First-principles data

With DFT (r2SCAN), we obtain for a Ga atom (bonded to 4 O; 3.60 Å from the defect) at an O vacancy holding one H (charge -1; as H on metal; the missing O was bonded to 2 In and 1 Zn; nearest metals In at 2.1 Å, In at 2.1 Å, Zn at 2.2 Å, Zn at 2.7 Å and Zn at 3.6 Å) in reduced-density amorphous InGaZnO₄ (ρ = 4.75 g cm⁻³) (remark: not checked against measurements; a learned potential made the glass; metals trap two of the electrons, and in HSE06 such forms are almost never as stable as charge +1; without the cell's charged background, about 0.2 eV higher per unit of positive charge; with the core hole its sign may differ) an initial-state Ga 1s core-level binding energy shift relative to the Ga average in the defect-free film of 0.13 eV and an initial-state Ga 1s core-level binding energy shift relative to the same atom in the defect-free structure of 0.03 eV.
With DFT (r2SCAN), we obtain for a Ga atom (neighbours O at 1.87, 1.90, 1.91, 1.96 and 1.99 Å; nearest metal Ga at 2.88 Å) in amorphous-phase Ga₂O₃ (no defects, quench #2) (remark: not checked against measurements; a learned potential made the glass) an initial-state Ga 1s core-level binding energy shift relative to the Ga average in the defect-free film of -0.08 eV.
With DFT (r2SCAN), we obtain for a Ga atom (bonded to 4 O; 3.52 Å from the defect) at interstitial H (charge +1; as a hydroxyl; nearest metals In at 2.6 Å, Ga at 2.8 Å, In at 2.8 Å, Ga at 3.0 Å and Ga at 3.0 Å) in amorphous ternary oxide containing indium and gallium in a mole ratio of 1 to 1 (remark: not checked against measurements; a learned potential made the glass; without the cell's charged background, about 0.2 eV higher per unit of positive charge; with the core hole its sign may differ) an initial-state Ga 1s core-level binding energy shift relative to the Ga average in the defect-free film of 0.25 eV and an initial-state Ga 1s core-level binding energy shift relative to the same atom in the defect-free structure of 0.22 eV.
With DFT (r2SCAN), we obtain for a Ga atom (bonded to 5 O; 3.59 Å from the defect) at interstitial H (charge +1; as a hydroxyl; nearest metals Ga at 2.3 Å, Ga at 2.6 Å, Ga at 2.6 Å, Ga at 2.7 Å and Ga at 2.9 Å) in amorphous ternary oxide containing indium and gallium in a mole ratio of 1 to 5 (remark: not checked against measurements; a learned potential made the glass; without the cell's charged background, about 0.2 eV higher per unit of positive charge; with the core hole its sign may differ) an initial-state Ga 1s core-level binding energy shift relative to the Ga average in the defect-free film of 0.13 eV and an initial-state Ga 1s core-level binding energy shift relative to the same atom in the defect-free structure of 0.05 eV.
With DFT (r2SCAN), we obtain for a Ga atom (bonded to 4 O; 2.88 Å from the defect) at interstitial H (charge -1; as H on metal; nearest metals Zn at 1.8 Å, In at 1.8 Å, In at 2.8 Å, Ga at 2.9 Å and In at 3.0 Å) in amorphous 4:1:1 indium-gallium-zinc oxide (remark: not checked against measurements; a learned potential made the glass; usually not the lowest form at this charge; without the cell's charged background, about 0.2 eV higher per unit of positive charge; with the core hole its sign may differ) an initial-state Ga 1s core-level binding energy shift relative to the Ga average in the defect-free film of 0.03 eV and an initial-state Ga 1s core-level binding energy shift relative to the same atom in the defect-free structure of 0.01 eV.
Calculations on a Ga atom (bonded to 4 O; 3.04 Å from the defect) at an O vacancy holding one H (charge +1; as H on metal; the missing O was bonded to 3 Ga; nearest metals Ga at 1.7 Å, Ga at 1.8 Å, Ga at 2.2 Å, Ga at 3.5 Å and Ga at 3.5 Å) in amorphous ternary oxide containing gallium and zinc in a mole ratio of 5 to 1 with DFT (r2SCAN) (remark: not checked against measurements; a learned potential made the glass; without the cell's charged background, about 0.2 eV higher per unit of positive charge; with the core hole its sign may differ) yield an initial-state Ga 1s core-level binding energy shift relative to the Ga average in the defect-free film of -0.63 eV and an initial-state Ga 1s core-level binding energy shift relative to the same atom in the defect-free structure of 0.32 eV.
With DFT (r2SCAN), we obtain for a Ga atom (neighbours O at 1.85, 1.87, 1.88, 2.01 and 2.09 Å; nearest metal In at 3.21 Å) in amorphous 10:1:1 indium-gallium-zinc oxide (no defects, quench #4) (remark: not checked against measurements; a learned potential made the glass) an initial-state Ga 1s core-level binding energy shift relative to the Ga average in the defect-free film of 0.05 eV.
Calculations on a Ga atom (bonded to 4 O; 3.08 Å from the defect) at interstitial H (charge +1; as a hydroxyl; nearest metals Ga at 2.4 Å, Zn at 2.5 Å, Ga at 3.1 Å, In at 3.2 Å and Zn at 3.7 Å) in amorphous In-Ga-Zn oxide (In:Ga:Zn = 3:2:1) with DFT (r2SCAN) (remark: not checked against measurements; a learned potential made the glass; without the cell's charged background, about 0.2 eV higher per unit of positive charge; with the core hole its sign may differ) yield an initial-state Ga 1s core-level binding energy shift relative to the Ga average in the defect-free film of -0.56 eV and an initial-state Ga 1s core-level binding energy shift relative to the same atom in the defect-free structure of 0.09 eV.
With DFT (r2SCAN), we obtain for a Ga atom (bonded to 4 O; 3.10 Å from the defect) at interstitial H (charge -1; as a hydroxyl; nearest metals Zn at 2.4 Å, Zn at 2.4 Å, Ga at 3.1 Å, In at 3.4 Å and Ga at 3.4 Å) in amorphous 1:1:4 indium-gallium-zinc oxide (remark: not checked against measurements; a learned potential made the glass; metals trap two of the electrons, and in HSE06 such forms are almost never as stable as charge +1; without the cell's charged background, about 0.2 eV higher per unit of positive charge; with the core hole its sign may differ) an initial-state Ga 1s core-level binding energy shift relative to the Ga average in the defect-free film of -0.46 eV and an initial-state Ga 1s core-level binding energy shift relative to the same atom in the defect-free structure of 0.07 eV.
With DFT (r2SCAN), we obtain for a Ga atom (bonded to 4 O; to 5 O without the defect; 3.85 Å from the defect) at interstitial H (charge +1; as a hydroxyl; nearest metals Ga at 2.3 Å, Ga at 2.4 Å, Ga at 2.6 Å, Zn at 2.7 Å and In at 2.7 Å) in amorphous 2:2:1 indium-gallium-zinc oxide (remark: not checked against measurements; a learned potential made the glass; without the cell's charged background, about 0.2 eV higher per unit of positive charge; with the core hole its sign may differ) an initial-state Ga 1s core-level binding energy shift relative to the Ga average in the defect-free film of 0.30 eV and an initial-state Ga 1s core-level binding energy shift relative to the same atom in the defect-free structure of 0.11 eV.
Calculations on a Ga atom (bonded to 4 O; 3.29 Å from the defect) at an O vacancy (charge 0; the missing O was bonded to 1 Ga and 2 Zn; nearest metals Zn at 1.6 Å, Ga at 1.6 Å, Zn at 2.2 Å, Zn at 2.6 Å and Ga at 3.3 Å) in amorphous 1:3:6 indium-gallium-zinc oxide with DFT (r2SCAN) (remark: not checked against measurements; a learned potential made the glass; with the core hole its sign may differ) yield an initial-state Ga 1s core-level binding energy shift relative to the Ga average in the defect-free film of -0.03 eV and an initial-state Ga 1s core-level binding energy shift relative to the same atom in the defect-free structure of -0.01 eV.
With DFT (r2SCAN), we obtain for a Ga atom (bonded to 4 O; 3.85 Å from the defect) at an O vacancy (charge 0; the missing O was bonded to 1 Ga and 2 Zn; nearest metals Ga at 1.5 Å, Zn at 1.6 Å, Zn at 2.0 Å, Ga at 3.1 Å and Zn at 3.6 Å) in amorphous Ga-Zn oxide (Ga:Zn = 1:2) (remark: not checked against measurements; a learned potential made the glass; with the core hole its sign may differ) an initial-state Ga 1s core-level binding energy shift relative to the Ga average in the defect-free film of -0.01 eV and an initial-state Ga 1s core-level binding energy shift relative to the same atom in the defect-free structure of 0.07 eV.